Computed values

DFT-LDA run on orthorhombic BaO6RuSrZr [Pmmm] (remark: doubtful: it includes the strain energy of another functional's geometry) finished: formation energy referenced to the P4/mmm phases of Sr2ZrRuO6 and Ba2ZrRuO6 = 0.532 meV per atom